DFT results

crystal & system & theory & Cl Hirshfeld spin population & Br Hirshfeld spin population \\
\hline
gaseous SiF2ClBr⁺ & doublet, cation of: bromochlorodifluorosilane & ωB97X-D3(BJ) & 0.24 & 0.75 \\